Computed values

| Compound | Symmetry | Method | Modulus of rigidity (Hill average) [GPa] | Isotropic Young's modulus in the Voigt–Reuss–Hill (VRH) scheme [GPa] | Isotropic Poisson ratio (VRH) | Polycrystalline P-wave velocity [km/s] | Transverse sound velocity vt of the polycrystalline aggregate [km/s] | Debye characteristic temperature from elastic data [K] |
|---|---|---|---|---|---|---|---|---|
| In4GaScSb6 | Pmm2 | PET-OMAD-S (machine-learned potential) | 15.21 | 40.84 | 0.342 | 3.436 | 1.683 | 174.4 |